Compound, Space group, System, Method, Result
Tc4Os3Al, C2/m, -, r2SCAN meta-GGA, ρ_calc 14.56 g/cm3; decomposition energy (negative if stable) 76 meV/atom; E_coh per atom 6.78 eV atom⁻¹; DOS at E_F 0.66 per eV per atom
BaY2Mg2C3, R-3m, -, r2SCAN meta-GGA, heat of formation 0.15 eV atom⁻¹
(H3O)Fe2O(AsF5)(AsF6)3F2, C2/m, -, r2SCAN+U+rVV10, decomposition energy (negative if stable) 38 meV/atom
Mn4IrTe5, P63/mmc, "double counting: fixed, bands: r2scan, kelvin: 600", "r2SCAN+DMFT at 600 K with a fixed double counting, paramagnetic", DMFT-calculated electronic gap of the paramagnet 0.0 eV; largest PM-state long-lived site magnetic moment along one axis calculated with DMFT 4.22 Bohr magnetons; largest equal-time local moment ⟨m_z²⟩^(1/2) from dynamical mean-field theory (DMFT) 4.28 Bohr magnetons